First-principles data

Within r²SCAN+D3(BJ), a 2D sheet of monoclinic CaSb₂O₄ (C2/m, monoclinic) (2-layer stack) is found to have an electron effective mass m* of 0.71 m_0.